First-principles data

GeNb2O6 (Cc) | r²SCAN | formation enthalpy: -2.53 eV/atom
Sr6Sn2NH (No. 225) | PBE | formation enthalpy: -0.67 eV/atom
CoTcCl6 (No. 85) | r²SCAN+U | formation enthalpy: -0.94 eV/atom
Ac2SiI2 (No. 166) | r²SCAN+D4 | formation enthalpy: -1.34 eV/atom
Rb3BiF6 (No. 163) | r²SCAN | formation enthalpy: -2.80 eV/atom
Cs5AuSn4 (No. 82) | r²SCAN | formation enthalpy: -0.37 eV/atom
Ba3SrTa2O9 (No. 164), NM calculation | PBE | formation enthalpy: -2.98 eV/atom
LiFeAs (P4/nmm) | r²SCAN+rVV10 | formation enthalpy: -0.48 eV/atom
Rb2CuInCl6 (No. 63) | r²SCAN+rVV10 | formation enthalpy: -1.66 eV/atom
K2LiFeI6 (No. 14) | r²SCAN+rVV10 | formation enthalpy: -1.04 eV/atom
Th3FeSb5 (No. 193) | r²SCAN | formation enthalpy: -0.74 eV/atom
Y3Ge2 (No. 127) | r²SCAN | formation enthalpy: -0.89 eV/atom